r2SCAN and r2SCAN+rVV10 run on monoclinic AuPS2 (No. 6) (remark: signs depend on the cell's orientation) finished: Pockels coefficient r51 = -0.36 pm/V, Pockels coefficient r33 = -0.29 pm/V, Pockels coefficient r21 = -0.29 pm/V, Pockels coefficient r13 = 0.05 pm/V
r2SCAN and r2SCAN+rVV10 run on monoclinic ordered SnTe0.25S0.75 (No. 6) (remark: signs depend on the cell's orientation) finished: Pockels coefficient r33 = -11.6 pm/V, Pockels coefficient r11 = 8.57 pm/V, Pockels coefficient r21 = 3.87 pm/V, Pockels coefficient r13 = -2.70 pm/V, Pockels coefficient r23 = -2.48 pm/V, Pockels coefficient r62 = 2.28 pm/V
r2SCAN meta-GGA run on rhombohedral MoNa3O3F3 (No. 146) (remark: signs depend on the cell's orientation) finished: Pockels coefficient r33 = 3.56 pm/V, Pockels coefficient r13 = 0.87 pm/V, Pockels coefficient r11 = 0.61 pm/V, Pockels coefficient r41 = 0.28 pm/V, Pockels coefficient r51 = 0.22 pm/V, Pockels coefficient r22 = 0.00 pm/V
r2SCAN and r2SCAN+rVV10 run on monoclinic TbTlP2Se6 (No. 4) (remark: signs depend on the cell's orientation) finished: Pockels coefficient r22 = -4.08 pm/V, Pockels coefficient r61 = -0.92 pm/V, Pockels coefficient r43 = -0.40 pm/V, Pockels coefficient r12 = -0.40 pm/V, Pockels coefficient r63 = 0.37 pm/V, Pockels coefficient r32 = -0.35 pm/V
r2SCAN meta-GGA run on hexagonal CdLiBO3 (remark: signs depend on the cell's orientation) finished: Pockels coefficient r11 = -1.40 pm/V, Pockels coefficient r22 = 0.03 pm/V
r2SCAN meta-GGA run on triclinic Ge2B2O5 (No. 1) (remark: signs depend on the cell's orientation) finished: Pockels coefficient r11 = -2.21 pm/V, Pockels coefficient r23 = -0.65 pm/V, Pockels coefficient r21 = -0.57 pm/V, Pockels coefficient r33 = -0.47 pm/V, Pockels coefficient r32 = 0.42 pm/V, Pockels coefficient r52 = -0.35 pm/V
r2SCAN meta-GGA run on hexagonal LaSeF (No. 187) (remark: signs depend on the cell's orientation) finished: Pockels coefficient r22 = -6.81 pm/V
r2SCAN meta-GGA run on monoclinic InN3O9 (No. 9) (remark: signs depend on the cell's orientation) finished: Pockels coefficient r53 = 0.55 pm/V, Pockels coefficient r51 = -0.27 pm/V, Pockels coefficient r13 = -0.17 pm/V, Pockels coefficient r31 = 0.15 pm/V
r2SCAN and r2SCAN+rVV10 run on monoclinic AsSe2 (No. 5) (remark: signs depend on the cell's orientation) finished: Pockels coefficient r63 = 0.33 pm/V, Pockels coefficient r61 = -0.21 pm/V
r2SCAN meta-GGA run on cubic Hf3SiO8 (No. 215) (remark: signs depend on the cell's orientation) finished: Pockels coefficient r41 = 1.77 pm/V
r2SCAN meta-GGA run on hexagonal Ca4OCl6 (No. 186) (remark: signs depend on the cell's orientation) finished: Pockels coefficient r51 = -0.77 pm/V, Pockels coefficient r33 = -0.26 pm/V, Pockels coefficient r13 = -0.13 pm/V
r2SCAN meta-GGA run on monoclinic Ti2Zr3Pb5O15 (No. 8) (remark: signs depend on the cell's orientation) finished: Pockels coefficient r33 = 13.3 pm/V, Pockels coefficient r62 = -10.7 pm/V, Pockels coefficient r51 = 10.7 pm/V, Pockels coefficient r42 = 10.6 pm/V, Pockels coefficient r21 = -7.32 pm/V, Pockels coefficient r13 = 6.23 pm/V
r2SCAN meta-GGA run on lithium niobate-type ZnGeO3 (remark: signs depend on the cell's orientation) finished: Pockels coefficient r33 = 0.54 pm/V, Pockels coefficient r22 = 0.25 pm/V, Pockels coefficient r13 = -0.25 pm/V, Pockels coefficient r51 = -0.23 pm/V
r2SCAN and r2SCAN+rVV10 run on hexagonal W3Se4S2 (No. 187) (remark: signs depend on the cell's orientation) finished: Pockels coefficient r22 = 0.08 pm/V
r2SCAN meta-GGA run on tetragonal ZrCu4Se4 (No. 121) (remark: signs depend on the cell's orientation) finished: Pockels coefficient r63 = 2.76 pm/V, Pockels coefficient r41 = 2.54 pm/V
r2SCAN and r2SCAN+rVV10 run on tetragonal AlAgSiTe4 (No. 82) (remark: signs depend on the cell's orientation) finished: Pockels coefficient r41 = -4.85 pm/V, Pockels coefficient r63 = -4.27 pm/V, Pockels coefficient r51 = 2.12 pm/V, Pockels coefficient r13 = 1.69 pm/V
r2SCAN meta-GGA run on tetragonal AlCu2BSe4 (No. 82) (remark: signs depend on the cell's orientation) finished: Pockels coefficient r51 = 0.81 pm/V, Pockels coefficient r13 = 0.69 pm/V, Pockels coefficient r41 = 0.47 pm/V, Pockels coefficient r63 = -0.03 pm/V
r2SCAN meta-GGA run on hexagonal Ta6Ba3Si4O26 (No. 189) (remark: signs depend on the cell's orientation) finished: Pockels coefficient r11 = -0.61 pm/V
r2SCAN meta-GGA run on rhombohedral Ta2Ca3Na2O9 (No. 155) (remark: signs depend on the cell's orientation) finished: Pockels coefficient r11 = -1.57 pm/V, Pockels coefficient r41 = 0.12 pm/V
r2SCAN and r2SCAN+rVV10 run on Ca2Bi10O17 (P1) (remark: signs depend on the cell's orientation) finished: Pockels coefficient r42 = -0.38 pm/V, Pockels coefficient r51 = -0.32 pm/V, Pockels coefficient r61 = 0.31 pm/V, Pockels coefficient r43 = 0.23 pm/V, Pockels coefficient r22 = 0.07 pm/V, Pockels coefficient r53 = 0.00 pm/V
r2SCAN meta-GGA run on monoclinic Ca4LaO10B3 (No. 8) (remark: signs depend on the cell's orientation) finished: Pockels coefficient r42 = -2.15 pm/V, Pockels coefficient r33 = 1.30 pm/V, Pockels coefficient r21 = -1.21 pm/V, Pockels coefficient r31 = 1.19 pm/V, Pockels coefficient r53 = 1.13 pm/V, Pockels coefficient r11 = 0.74 pm/V
r2SCAN meta-GGA run on tetragonal ScInAs2O8 (No. 119) (remark: signs depend on the cell's orientation) finished: Pockels coefficient r51 = -1.83 pm/V, Pockels coefficient r13 = -0.71 pm/V
r2SCAN meta-GGA run on orthorhombic CdCu2SiSe2S2 (No. 42) (remark: signs depend on the cell's orientation) finished: Pockels coefficient r42 = -2.49 pm/V, Pockels coefficient r23 = -2.14 pm/V, Pockels coefficient r51 = 1.18 pm/V, Pockels coefficient r33 = -0.96 pm/V, Pockels coefficient r13 = 0.78 pm/V
r2SCAN meta-GGA run on tetragonal KSb4F13 (No. 82) (remark: signs depend on the cell's orientation) finished: Pockels coefficient r63 = 8.75 pm/V, Pockels coefficient r13 = -7.35 pm/V, Pockels coefficient r51 = -5.38 pm/V, Pockels coefficient r41 = -0.57 pm/V